Simulation summary

Formula; Space group; Functional; Formation energy from the elements [eV/atom]
EuTa3N5; Cmcm; r²SCAN; -1.35